Simulation summary

When atomic P at the stepped Ru(10-15) surface (phosphorus in the energetically favored site, area density 1.0 nm⁻²) is calculated with r²SCAN+rVV10 on rescaled rev-vdW-DF2 geometries (remark: the same calculation in rev-vdW-DF2 missed its lab check on pure metals), the energy of adsorption per phosphorus atom from PH3 gas with 3/2 H2 gas given off (negative for an exothermic process) is -3.09 eV.